{"compound": "reaction Zr(CH3O)(MeCp)* → Zr(MeCp)* + CH3O* on Al-terminated D023-ZrAl3(110)", "method": "harmonic transition-state theory on optB88-vdW//rev-vdW-DF2", "remark": "the same calculation in rev-vdW-DF2 missed its lab check on barriers", "200 °C forward rate constant, log10(k/s⁻¹)": 4.2, "300 °C forward rate constant, log10(k/s⁻¹)": 5.7, "400 °C forward rate constant, log10(k/s⁻¹)": 6.8, "log10 of the reverse rate constant in s⁻¹ at 300 °C, per site at unit coverages": 4.5}
{"compound": "MoOCl3 adsorbed on Mo(110) precovered with 14.3 Zn per nm²", "system": "1.12 nm² cell", "method": "rev-vdW-DF2", "remark": "this method missed its lab check on clean surfaces", "E_ad (negative = bound) [eV]": -1.80}
{"compound": "α-cristobalite SiO₂(101) with a single-silanol density of 4.9 nm⁻²", "system": "band of the bend of OH bonded to Si (the lower in wavenumber of 2 such; one mode per cell) at the reacting site after the step O-HfCl3* + NH3 → O-HfCl2(NH2)* + HCl (earlier: HfCl4 binds at O-H and loses Cl as HCl), simulation cell of 1.6 nm²", "method": "r2SCAN+rVV10", "remark": "not checked against measurements; the product may have lower forms", "IR intensity per cell from the dynamic dipole normal to the surface [km/mol]": 110}
{"compound": "bare monoclinic HfO2(-111)", "system": "Cl atom (in ClOS; bonded to S, and to Hf of the surface) of reacted SOCl2 (split into ClOS (on Hf and O) and Cl (on Hf)), coverage 0.76 per nm²", "method": "PBEsol ΔSCF on r2SCAN+rVV10 geometries", "remark": "not checked against measurements; other products may be lower", "ΔBE(Cl 2p3/2) vs. Cl bonded to S in SOCl₂(g) [eV]": -2.29}
{"compound": "amorphous In-Ga-Zn-O (In:Ga:Zn = 2:1:3)", "system": "O atom (bonded to 1 In, 1 Ga and 2 Zn; 3.15 Å from the defect) at an O vacancy (charge 0; the missing O was bonded to 2 In and 2 Zn; nearest metals In at 1.3 Å, Zn at 2.1 Å, In at 2.4 Å, Zn at 3.1 Å and Zn at 3.1 Å)", "method": "r2SCAN meta-GGA", "remark": "such values missed their lab check; a learned potential made the glass", "C_Q(¹⁷O) [MHz]": 2.51, "electric-field-gradient (EFG) asymmetry η": 0.55}
{"compound": "O-deficient, N-doped monoclinic Hf₀.₅Zr₀.₅O₂ (P21/c), 3.12% of anion sites holding N and 1.56% of O sites empty for charge neutrality", "system": "Hf₁₆Zr₁₆O₆₁N₂ SQS supercell, one configuration, matched to the polar phase's (111) plane at 0% biaxial strain, own lowest-energy orientation", "method": "r2SCAN+rVV10", "remark": "the monoclinic phase is strongly distorted", "mean BEC of Hf [e]": 5.20, "mean BEC of Zr [e]": 5.28, "mean BEC of O [e]": -2.64, "mean BEC of N [e]": -3.16}
{"compound": "rutile tin dioxide", "system": "C(O) defect, N↑ − N↓ equivalent to 1 μB at q = +5 and 0 μB at q = +4, higher-lying local minimum at q = +4", "method": "DD-r2SCAN", "remark": "it has rearranged away from the named sites; one charge is never the lowest (negative U); the same atoms are lower as another defect; an unsure charge correction; such barriers missed their lab check, and real ones can be far lower", "Marcus electron-capture barrier, q = +5 [eV]": 0.33, "classical barrier to hole trapping by the defect in charge state +4, from configuration-coordinate curves [eV]": 0.15, "E_b (Marcus), hole capture, q = +4 [eV]": 0.27}
{"compound": "V_O + NH complex near the a-Al₂O₃/a-SiO₂ interface", "system": "1.2 Å into the a-Al₂O₃ from interface 1", "method": "HSE06 hybrid DFT", "remark": "one site in one model; the glass itself may hold the carrier; the passivant doesn't stay bonded at the defect; the defect moves or rebonds away from this site; an unsure charge correction; this method missed its lab check", "(+6/+4) charge transition level above the VBM of amorphous Al₂O₃ [eV]": 0.03}
{"compound": "4H-silicon carbide", "space_group": "P6₃mc", "system": "pair made of a vanadium substitutional on Si and a Cl substitutional on C, 4H polytype, charge +2, spin 1, on the quasi-cubic site of C and the quasi-cubic site of Si, about C3v symmetry, nucleus: V with 4 C at 1.98 to 2.41 Å and 1 Cl at 2.35 Å, part of the defect and with the most spin", "method": "HSE06 hybrid DFT", "remark": "not checked against measurements", "eQV_zz/h (⁵¹V) [MHz]": -4.13, "EFG asymmetry (V_xx − V_yy)/V_zz": 0.00}
{"compound": "reaction SiH2I2* → SiHI2* + H* on Si-terminated CoSi2(111) precovered with 2.7 Me-amd per nm²", "system": "1.49 nm² cell, Me-amd: N,N'-dimethylacetamidinate", "method": "RPBE//rev-vdW-DF2", "remark": "not checked against measurements; the layer rearranges into a lower form than its reference; the layer rearranges into a higher form than its reference, and a lower one may exist; the layer has a lower arrangement that the search missed", "ΔE of reaction with adsorbates at infinite separation [eV]": 0.04}
{"compound": "the gas-phase oxidative addition Ir(CH2CHCH2)(CO)2 + CH3OH → IrH(CH2CHCH2)(CH3O)(CO)2", "method": "ωB97X-D3(BJ)", "separation in the product of the oxygen and hydrogen atoms whose bond was cleaved [Å]": 2.57, "O–H Mayer bond order in the product (broken bond)": 0.00, "d(Ir–O) of the new bond in the product [Å]": 2.03, "Ir–O Mayer bond order in the product (new bond)": 0.61, "d(Ir–H) of the new bond in the product [Å]": 1.60, "Ir–H Mayer bond order in the product (new bond)": 0.83}
{"compound": "reaction WO2Cl2(g) + 1/2 CH3OH(g) → W(s) + 1/2 CO(g) + O2(g) + 2 HCl(g)", "method": "rev-vdW-DF2", "remark": "this method missed its lab check, putting depositions too far uphill", "ΔE_rxn (electronic) [eV]": 6.42, "ΔG_rxn (200 °C, each gas at 1 bar) [eV]": 4.96, "ΔG_rxn (300 °C, each gas at 1 bar) [eV]": 4.70, "ΔG_rxn (400 °C, each gas at 1 bar) [eV]": 4.45}
{"compound": "amorphous In-Ga-Zn-O (In:Ga:Zn = 1:4:1)", "system": "O atom (bonded to 2 In and 2 Ga; 3.10 Å from the defect) at an O vacancy (charge 0; the missing O was bonded to 1 In, 2 Ga and 1 Zn; nearest metals Ga at 1.5 Å, Zn at 1.8 Å, In at 2.3 Å, Ga at 2.8 Å and Zn at 3.1 Å)", "method": "r2SCAN meta-GGA", "remark": "such values missed their lab check; a learned potential made the glass", "C_Q(¹⁷O) [MHz]": -1.29, "electric-field-gradient (EFG) asymmetry η": 0.47}
{"compound": "clean Si₀.₇₅Ge₀.₂₅(001)-(2×1) surface of a layer commensurate with the silicon lattice (−1.0% in-plane strain)", "system": "reaction Ga (adatom) + Si (top layer) → Ga (top layer) + Si (adatom) (an adatom's exchange into the top layer), surface supercell of 2.36 nm²", "method": "transition-state theory on RPBE//r2SCAN+rVV10", "remark": "not checked against measurements; a bare dimer is flat rather than buckled in some state; its electronic state is in doubt; one random arrangement of the alloy", "log10(k/s⁻¹) at 400 °C": 1.5, "log10(k/s⁻¹) at 600 °C": 4.1, "log10(k/s⁻¹) at 800 °C": 5.7, "log10(k/s⁻¹) at 1000 °C": 6.8}
{"compound": "F_i in amorphous InGaZnO₄ with a low mass density of 4.75 g/cm³", "system": "site-averaged", "method": "DD-PBE0 + transition-state theory with r2SCAN prefactors", "remark": "a learned potential made the glass; not checked against measurements; a lower hop is often missed; one hop doesn't show how mobile it is; leaves out hops that are too fast for the theory, which lowers the mean", "log10 of the F hopping rate in s⁻¹ over the lowest barrier, charge state -1, at 100 °C": 0.1, "log10 of the F hopping rate in s⁻¹ over the lowest barrier, charge state -1, at 250 °C": 3.7, "log10 of the F hopping rate in s⁻¹ over the lowest barrier, charge state -1, at 400 °C": 5.7}
{"compound": "Cu(111) (clean)", "system": "band of the antisymmetric deformation of CH3 bonded to Si (mixed with the antisymmetric deformation of CH3 bonded to N; umbrella of CH3 bonded to N; 7 modes per cell) at the reacting site after the step SiMe3(NMe2) → SiMe3* + NMe2*, simulation cell of 0.9 nm²", "method": "DFT (PBEsol)", "remark": "not checked against measurements; the product may have lower forms", "IR intensity per cell from the dynamic dipole normal to the surface [km/mol]": 1.4}